Formula	System	Functional	Remark	Shortest nonbonded distance from adsorbate H to surface Hf [Å]
benzene adsorbed on amorphous HfO2 with 6.7 OH per nm²	coverage 0.84 per nm², intact	r²SCAN+rVV10	one small patch, and a learned potential made the glass	3.08